{"compound": "atomic N adsorbed on amorphous SiO2 with 2.1 OSiMe3 and 2.1 OH per nm²", "system": "coverage of 0.69 × 10¹⁴ cm⁻²", "method": "RPBE-D3//r2SCAN+rVV10", "remark": "not checked against measurements; distant slab atoms move, so it may depend on the cell's size; one small patch, and a learned potential made the glass; the surface is metastable, as it has a lower form; at best metastable, as a reacted form is lower in r2SCAN+rVV10; a bond of the surface opens", "adsorption energy (negative if bound) [eV]": -1.42, "adsorption energy (against half a free N2 molecule) [eV]": 3.64}
{"compound": "TaCl₅ on the Si(100)-(2×1):H surface, one H on every dimer atom", "system": "not dissociated, surface concentration 0.85E14 cm-2", "method": "r2SCAN+rVV10", "remark": "not checked against measurements", "adsorption energy (negative if bound) [eV]": -0.75}
{"compound": "Mo(NMe2)4 adsorbed on β-Si3N4(0001) with 6.0 F and 6.0 NH per nm²", "system": "coverage 0.67 per nm², intact", "method": "rev-vdW-DF2//r2SCAN+rVV10", "remark": "not checked against measurements", "adsorption energy (negative if bound) [eV]": -0.48}
{"compound": "CH₃C(CH₂)CH₃* on Mo(110)", "method": "RPBE//rev-vdW-DF2", "remark": "the same calculation in rev-vdW-DF2 missed its lab check", "adsorption energy (negative if bound) [eV]": -0.38, "formation energy (against CH4(g) and H2(g)) [eV]": 3.30}